Rb2Au3Te3 (space group P-62m) by PBEsol with the coupling to phonons → γ 4.22 mJ/(mol K²)
Hg3RhSe2F5 (space group #8) by r2SCAN meta-GGA → mass per unit volume 6.97 g/cc, ΔE vs. competing phases 33 meV per atom, cohesive energy (E_coh) 2.72 eV atom⁻¹
LiSrPd (space group P-6m2) by r2SCAN meta-GGA → enthalpy of formation -0.36 eV atom⁻¹
MgO (space group Fm-3m) by HSE06 hybrid DFT → net magnetization 0.00 μ_B/atom
rubidium potassium copper hydride RbKCu2H4 (space group #5) by r2SCAN meta-GGA → calculated electronic band gap 1.70 eV
intermetallic NbNi2Ir (space group #59) by GGA-PBEsol → mass per unit volume 12.95 g/cc, N(EF) 0.40 per eV per atom
yttrium nickel telluride YNiTe4 (space group #129) by r²SCAN+rVV10, from the optical spectrum → free-carrier plasma energy 4.82 eV
Ni2SbTe2 (space group #160) by r²SCAN+rVV10 → enthalpy of formation -0.28 eV atom⁻¹
RbGeBr3 (space group #160), carriers: electrons by HSE06 with spin-orbit coupling where it matters → average electron effective mass 0.26 mₑ
gallium aluminum oxide Ga2Al4O9 (space group #165), temperature: 300, carriers: holes, doping: 19 by r2SCAN meta-GGA → ε∞ used in AMSET 3.4, static dielectric constant εs (AMSET input) 11.3, effective polar optical phonon energy ħω_po 90 meV, P-wave modulus M as provided to AMSET 437 GPa
radium zirconium oxide RaZrO3 (space group #221) by r2SCAN meta-GGA → bulk elastic modulus 160 GPa
calcium rhodium hydride CaRhH3 (space group #221) by GGA-PBEsol → net magnetization 0.00 μ_B/atom